Simulation summary

When interstitial Mg in diamond cubic Si (Fd-3m) is calculated with HSE06, the shortest Mg–Si bond length, q = +2 is 2.49 Å and the shortest Mg–Si bond length, q = +1 is 2.49 Å.